- MnCr2Te4 in Fd-3m: r²SCAN+rVV10 closest Mn–Te contact distance 2.68 Å, closest Cr–Te contact distance 2.75 Å
- trigonal AsKPRbZn2 in P3m1: r²SCAN+rVV10 closest Zn–As contact distance 2.39 Å, closest Zn–P contact distance 2.39 Å, closest K–Zn contact distance 3.44 Å, closest Rb–P contact distance 3.58 Å
- monoclinic Ba2SnZn in P21/m: r2SCAN meta-GGA closest Zn–Sn contact distance 2.95 Å, closest Ba–Zn contact distance 3.50 Å
- tetragonal Br4Cl2K2Mn in I4/mmm: r²SCAN+U+rVV10 closest Mn–Cl contact distance 2.28 Å, closest Mn–Br contact distance 2.47 Å, closest K–Br contact distance 3.51 Å
- monoclinic C6H2Br2ClF in P21/c: r²SCAN+rVV10 closest C–H contact distance 1.08 Å, closest C–F contact distance 1.34 Å, shortest C–C bond length 1.38 Å, closest C–Cl contact distance 1.72 Å, closest C–Br contact distance 1.89 Å
- tetragonal Ir9NiW2 in P4/mmm: r2SCAN meta-GGA closest W–Ir contact distance 2.64 Å, shortest Ir–Ir bond length 2.71 Å, closest Ni–Ir contact distance 2.72 Å
- monoclinic Pd2Pt5Rh5 in C2/m: r2SCAN meta-GGA closest Pd–Pt contact distance 2.72 Å, closest Rh–Pt contact distance 2.73 Å
- rhombohedral CaNi2O8P2 in R-3: r²SCAN+U closest P–O contact distance 1.50 Å, closest Ni–O contact distance 2.05 Å, closest Ca–O contact distance 2.76 Å
- tetragonal CaMgSr6 in I4/mmm: r2SCAN meta-GGA closest Sr–Ca contact distance 3.82 Å, closest Sr–Mg contact distance 3.82 Å, shortest Sr–Sr bond length 4.28 Å
- orthorhombic Cr5Ti4V3 in Amm2: r2SCAN meta-GGA shortest Cr–Cr bond length 2.36 Å, closest V–Cr contact distance 2.39 Å, closest Ti–Cr contact distance 2.82 Å
- orthorhombic C12H8Br2CoN4 in Pnnm: r²SCAN+rVV10 closest C–H contact distance 1.08 Å, closest C–N contact distance 1.16 Å, shortest C–C bond length 1.38 Å, closest Co–N contact distance 2.12 Å, closest Co–Br contact distance 2.60 Å
- tetragonal Ba2In2O5 in I-42m: r2SCAN meta-GGA closest In–O contact distance 2.05 Å, closest Ba–O contact distance 2.67 Å
- orthorhombic Cl11Np2Rb in Ibam: r²SCAN+U closest Np–Cl contact distance 2.47 Å, closest Rb–Cl contact distance 3.48 Å
- orthorhombic Co3Ga4Ru in Pmmm: r2SCAN meta-GGA closest Co–Ga contact distance 2.45 Å, closest Ru–Ga contact distance 2.51 Å
- HfMn2B2 in I4/mmm: r2SCAN meta-GGA shortest B–B bond length 1.81 Å, closest Mn–B contact distance 2.21 Å, closest Hf–B contact distance 2.60 Å
- tetragonal Mg4ScY3 in P4/mmm: r2SCAN meta-GGA closest Sc–Mg contact distance 3.15 Å, closest Y–Mg contact distance 3.29 Å
- orthorhombic AuGaNi in Cmcm: r2SCAN meta-GGA closest Ni–Ga contact distance 2.45 Å, closest Ni–Au contact distance 2.69 Å
- tetragonal GeLa6Zn in I4/mmm: r2SCAN meta-GGA closest La–Ge contact distance 3.24 Å, closest La–Zn contact distance 3.24 Å, shortest La–La bond length 3.25 Å
- La2RhGe3 in Fmmm: r2SCAN meta-GGA closest Rh–Ge contact distance 2.45 Å, closest La–Rh contact distance 3.25 Å, closest La–Ge contact distance 3.27 Å
- rhombohedral AsS3Sc8Se4 in R-3m: r2SCAN meta-GGA closest Sc–S contact distance 2.59 Å, closest Sc–As contact distance 2.63 Å, closest Sc–Se contact distance 2.75 Å
- Nb5W in Cmmm: r2SCAN meta-GGA closest Nb–W contact distance 2.80 Å, shortest Nb–Nb bond length 2.83 Å
- rhombohedral AmO6RhSr3 in R-3c: r2SCAN meta-GGA closest Rh–O contact distance 2.09 Å, closest Am–O contact distance 2.35 Å, closest Sr–O contact distance 2.56 Å
- orthorhombic Au5PSr6 in Immm: r2SCAN meta-GGA closest Sr–P contact distance 3.21 Å, closest Sr–Au contact distance 3.23 Å
- cubic H6KRb2Sc in Fm-3m: r2SCAN meta-GGA closest Sc–H contact distance 1.99 Å, closest K–H contact distance 2.57 Å, closest Rb–H contact distance 3.24 Å